compound	space group	theory	result
RuTe8Cl2	C2/c	r²SCAN+rVV10	mean Bader charge (Ru) -0.08 e; mean Bader charge (Te) 0.18 e; mean Bader charge (Cl) -0.67 e
LuCu$_3$S$_3$	R-3	r²SCAN	mean Bader charge (Lu) 1.92 e; mean Bader charge (Cu) 0.48 e; mean Bader charge (S) -1.12 e
Tb$_7$RhBr$_{12}$	R-3	r²SCAN+rVV10	mean Bader charge (Tb) 1.70 e; mean Bader charge (Rh) -2.96 e; mean Bader charge (Br) -0.74 e
Ti$_2$CoNiIr$_2$Ga$_2$	P-4m2	r²SCAN	mean Bader charge (Ti) 1.50 e; mean Bader charge (Co) -0.16 e; mean Bader charge (Ni) -0.31 e; mean Bader charge (Ir) -1.66 e; mean Bader charge (Ga) 0.40 e